cesium dichloroiodide (R-3m, rhombohedral); r2SCAN+rVV10; nearest-neighbour bond length d(I–Cl) 2.56 Å; nearest-neighbour bond length d(Cs–Cl) 3.46 Å
V2As (Cmce, orthorhombic); r2SCAN; E_f -0.58 eV per atom
Ti4CoAg (P4/mmm, tetragonal); r2SCAN; μ_Co 1.20 μB
La2AgZn (P4/mmm); r2SCAN; bulk elastic modulus 50 GPa